amorphous In-Zn oxide (In:Zn = 2:1), In atom (neighbours O at 2.01, 2.07, 2.12, 2.17 and 2.40 Å; nearest metal In at 2.93 Å; 2.29 Å from the defect) at an O vacancy (charge +2; the missing O was bonded to 3 In; nearest metals In at 2.3 Å, In at 2.3 Å, In at 2.4 Å, Zn at 3.1 Å and In at 3.6 Å); LAK ΔSCF on r²SCAN geometries (remark: not checked against measurements; a learned potential made the glass; without the cell's charged background, about 0.2 eV higher per unit of positive charge); XPS chemical shift ΔEb of the In 3d level relative to its mean in the defect-free film: 0.08 eV
4H-SiC in P63mc, Mg on Si's site next to vanadium (V, which isn't a vacancy) on Si's site, 4H polytype, charge 0, spin 1/2, on the hexagonal site of Si and the quasi-cubic site of Si, about C1 symmetry, nucleus: Mg with 4 C at 2.06 to 2.16 Å, part of the defect, 2.16 Å from the atom with the most spin; DD-PBE0 on HSE06 geometries (remark: rough, as it's sensitive to the k-mesh; the isotropic part lacks core polarization); isotropic hyperfine constant a(²⁵Mg): 7.58 MHz; ²⁵Mg axial hyperfine parameter b (A∥ = a + 2b): -3.21 MHz
zinc monoxide, P(O) defect, net spin moment: 0 μB for charge +1, 1 μB for charge 0; HISS (remark: one charge is never the lowest (negative U); a lower electronic state was found; one vibration describes it poorly; from an extrapolated curve; such barriers missed their lab check, and real ones can be far lower); classical hole capture barrier at charge 0 from the configuration coordinate diagram: 0.08 eV
intermediate of the gas-phase reaction Ru(C2H5)Cp(CO)2 + Si(NH2)4 → Ru(C2H5)(NH2)(CO)2 + Si(NH2)3(cyclo[CHCHCHCHCH]), singlet, with both the old and the new bonds; second reactant: a molecular model of an amino group; surface modeled: silicon nitride; ωB97X-D3(BJ); separation of the silicon and carbon atoms between which the reaction forms a bond: 1.95 Å; Mayer bond index of the Si-C bond that the reaction creates: 0.87
amorphous In-Ga-Zn oxide (In:Ga:Zn = 2:1:3), O atom (bonded to 2 In and 2 Zn; 2.74 Å from the defect) at an O vacancy (charge +2; the missing O was bonded to 2 In and 2 Zn; nearest metals Zn at 2.1 Å, In at 2.3 Å, In at 2.3 Å, Zn at 2.4 Å and Zn at 3.5 Å); LAK on r²SCAN geometries (remark: such values missed their lab check; a learned potential made the glass); NQCC C_Q for ¹⁷O: 2.14 MHz
pristine (0001) facet of Re, ordered monolayer of the carboxylic acid C13H26O2 (R-COOH → RCOO* + ½ H2, R = dodecyl), coverage 5.08 molecules nm⁻², 1 per surface cell; rev-vdW-DF2 (remark: not checked against measurements); monolayer formation energy per molecule from the uncoated substrate and the vapor (negative values favorable): -2.32 eV; reaction energy per unit area relative to the uncoated surface and gas-phase molecules (negative = favorable): -11.8 eV/nm²; work function of the bare surface: 5.29 eV
single Co adatom on Mo(110) covered by one pseudomorphic Cu layer; RPBE (remark: the same calculation in r2SCAN+rVV10 missed its lab check on metal adatoms; a lower site may have been missed; the adatom is metastable, as it's lower once it enters or rearranges the surface; it's partly embedded in the top layer; the added element's arrangement is assumed); atomic adsorption energy with respect to the isolated atom (negative means binding): -2.911 eV
(001)-stacked superlattice of perovskite-structured SrTiO₃ and SrZrO₃, alternating 3 and 1 cation layers, stress-free, SG Pc (No. 7), pseudocubic a ≤ b; r²SCAN+rVV10 (remark: this method missed its lab check; the cell is polar, so this may be a frozen ferroelectric's response; its symmetry isn't settled; omits the quantum motion that keeps real SrTiO3 non-polar); soft-mode frequency along the a axis: 25 cm⁻¹; frequency of the soft mode polarized along b: 25 cm⁻¹; soft-mode wavenumber along c: 152 cm⁻¹; soft-mode dielectric strength normalised to the sum over all polar phonons (E ∥ a): 0.26; relative contribution of the soft mode to the lattice dielectric constant along b: 0.26; soft-mode fraction of the ionic dielectric constant along c: 0.36
the reaction Co(CO)3(NO)(g) + 2 SiH2I2(g) → CoSi2(s) + 3 CO(g) + NO(g) + 4 HI(g); r²SCAN+rVV10//rev-vdW-DF2 (remark: this method missed its lab check, putting depositions too far uphill); reaction energy without zero-point or thermal corrections: 4.80 eV; ΔG_rxn (200 °C, each gas at 1 bar): 1.39 eV; ΔG_rxn (300 °C, each gas at 1 bar): 0.76 eV; ΔG_rxn (400 °C, each gas at 1 bar): 0.13 eV
anatase TiO₂ supercell of 12 formula units with 4 Zn and 8 Sb substituting for Ti, energetically most favorable arrangement found, no external stress, Cm space group, axes of the anatase parent cell with a ≤ b; PBEsol (remark: the same calculation in r2SCAN+rVV10 missed its lab check; the gap is narrow, which makes responses unsure); soft-mode dielectric strength normalised to the sum over all polar phonons (E ∥ a): 0.30; relative contribution of the soft mode to the lattice dielectric constant along b: 0.15; soft-mode fraction of the ionic dielectric constant along c: 0.20
Si–Si bond cleavage by water in the Si cluster model Si(OH)₃-SiH₂F in the aqueous phase, 3 additional explicit water molecules, pure water, associative mechanism; PBE0-D3(BJ)/SMD//B3LYP-D4 (remark: this method missed its lab check); ΔG of the reactant complex vs. separated reactants (25 °C): 9.1 kJ mol⁻¹; activation free energy from the separated reactants to the first transition state (Si–O bond formation) at 25 °C: 53.7 kJ mol⁻¹; free-energy difference at 25 °C (first intermediate, an adduct, minus separated reactants): 45.6 kJ mol⁻¹; Gibbs free energy of TS2 (Si–Si cleavage and H transfer) relative to the separated reactants at 25 °C: 96.7 kJ mol⁻¹; Gibbs free energy of the second intermediate (bond cleaved, new group on the central atom) relative to the separated reactants at 25 °C: 63.9 kJ mol⁻¹; free energy at 25 °C of the third activated complex (3 hydrogen transfers) with the separated reactants taken as zero: 60.2 kJ mol⁻¹
aqueous oxidation of the Si-As bond of SiF3-AsH2 (a cluster model of arsenic-doped silicon) by H2O2, 3 additional explicit water molecules, 1 M etchant, stepwise oxidation; PBE0-D3(BJ)/SMD//B3LYP-D4 (remark: this method missed its lab check); maximum Gibbs energy rise from the reactants or any minimum to a later transition state at 25 °C: 56.0 kJ mol⁻¹; log10(k_Eyring/s⁻¹) per bond at 25 °C with 1 mol/L etchant: 3.0
cubic SrTiO₃ (Pm-3m) with a 12.5% Ce fraction on the Ti sublattice (2.1×10²¹ cm⁻³), periodic neutral impurities, r2SCAN lattice of the undoped host, spin-orbit coupling neglected; HSE06 on r²SCAN geometries (remark: not checked against measurements; forms that distort the whole host were lower; other states lie between the host-like edges); theoretical energy gap between the highest occupied and lowest unoccupied bands of the doped cell on the k-point mesh: 3.428 eV
amorphous In-Ga oxide (In:Ga = 1:5), O atom (neighbours Ga at 1.86 Å (which has 4 O), Ga at 1.87 Å (5 O), Ga at 2.09 Å (5 O)), defect-free, quenched sample 3, 1 eV broadening, energy scale calibrated to ZnO's measured peak; LAK with a full core hole on r²SCAN geometries (remark: such values missed their lab check; a learned potential made the glass); rising-edge energy at 0.25 Mb in the O K-edge absorption spectrum: 532.61 eV; centroid energy of the O K-edge absorption spectrum between 528 and 548 eV: 538.80 eV; photon energy of the 1st of 3 absorption maxima at the oxygen K edge: 534.3 eV; O K-edge NEXAFS peak energy (2nd peak out of 3): 539.8 eV; photon energy at the 3rd of 3 O K-edge absorption maxima: 543.9 eV
gaseous VO(OMe)2, name: dimethoxooxovanadium; binary-encounter-Bethe (BEB) theory on Hartree-Fock orbitals with an ωB97M-V threshold (remark: not checked against measurements; its ionization threshold is unsure); Maxwellian-averaged ionization rate coefficient at an electron temperature of 2 eV: 1.8e-16 m³/s; Maxwellian-averaged ionization rate coefficient at an electron temperature of 3 eV: 1.6e-15 m³/s; Maxwellian-averaged ionization rate coefficient at an electron temperature of 5 eV: 1.2e-14 m³/s
first transition state in the aqueous cleavage of the Hf-O bond of Hf(OH)3-OAl(OH)2(H2O) (a cluster model of doped or mixed HfO2) by HF2⁻, 3 further explicit waters, etchant at 1 mol/L, a path on which the metal first binds the new group; at this point: Hf-F forms; B3LYP-D4/C-PCM; imaginary-mode frequency νi (magnitude): 95 cm⁻¹; angle between the incoming and leaving groups at the reaction center: 87 °